First-principles data

Mn3CoAl4 (space group P4/mmm), germanium-on-aluminum substitution (12-fold site), 1 in 16; r²SCAN+rVV10; substitution energy 0.5 eV
Sc5Fe (space group C2/m), (100)-oriented surface, 15.3 Å film; DFT (PBEsol); surface energy 1.1 J/m2